DFT results

Q: What does ωB97M-V//ωB97X-D3(BJ) give for ion-pair production in the gas phase (e + SiH₂(NiPr₂) → SiH(NiPr₂)⁺ + H⁻ + e) (remark: not checked against measurements)?
A: The thermodynamic threshold (T = 0 K) is 9.01 eV.

Task: estimate the B2GP-PLYP-D3(BJ)//ωB97X-D3(BJ) result for the gas-phase electron-impact dissociative ionization Rh(CO)₂ + e⁻ → CO⁺ + Rh(CO) + 2e⁻ (remark: not checked against measurements).
Answer: thermodynamic threshold (T = 0 K) 15.64 eV

Task: estimate the r2SCAN-D4//ωB97X-D3(BJ) result for the gas-phase EI fragmentation pathway WO₃ + e⁻ → WO₂ + O⁺ + 2e⁻ (remark: not checked against measurements).
Answer: thermodynamic threshold (T = 0 K) 20.05 eV

Task: estimate the PBE0-D3(BJ)//ωB97X-D3(BJ) result for the gas-phase ion-pair formation e⁻ + Ga(CH2SiMe3)Cl2 → Ga(CH2SiMe3)Cl⁺ + Cl⁻ + e⁻ (remark: not checked against measurements).
Answer: thermodynamic threshold (T = 0 K) 7.37 eV